Computed values

With r2SCAN, we obtain for the Ti-In-Bi compound Ti2InBi (P4/nmm) an incompressibility of 34 GPa.
With r2SCAN, we obtain for Zr4V4Ge3Si (Pmmn) an incompressibility of 140 GPa.